Crystal & Case & Theory & Remark & Mean distance between potassium and its coordinating neighbours [Å] & Shortest bond distance involving potassium [Å] & Effective CN of K atoms & Maximum potassium offset with respect to its site in the ideal structure [Å] & Mean distance between tantalum and its coordinating neighbours [Å] & Shortest bond distance involving tantalum [Å] \\
\hline
perovskite KTaO3 & (111) film at +2% biaxial strain, space group Cm & r2SCAN+rVV10 & not checked against measurements & 2.837 & 2.775 & 11.9 & 0.05 & 2.003 & 1.951 \\